Computed values

Cl6 Hg1 Pd1 (#148) | r2SCAN+rVV10 | shear modulus 13 GPa | Young's modulus E 35 GPa
monoclinic V<sub>6</sub>C<sub>5</sub> (#12) | DFT (PBE) | shear modulus 176 GPa | Young's modulus E 422 GPa
K1 O8 Pt3 Rh1 (#166) | r2SCAN meta-GGA | shear modulus 29 GPa | Young's modulus E 74 GPa
B4 V1 (#58) | r2SCAN meta-GGA | shear modulus 243.8 GPa | Young's modulus E 541 GPa
Al1 Hg1 Sc2 (#225) | r2SCAN meta-GGA | shear modulus 32 GPa | Young's modulus E 85 GPa
ordered Sn<sub>0.5</sub>Ge<sub>2.5</sub>As<sub>2</sub> (#12) | r2SCAN meta-GGA | shear modulus 14 GPa | Young's modulus E 36 GPa
Ca1 Na1 O3 Sc1 (#12) | r2SCAN meta-GGA | shear modulus 81.4 GPa | Young's modulus E 199 GPa
ω-tungsten diboride | r2SCAN meta-GGA | shear modulus 239 GPa | Young's modulus E 581 GPa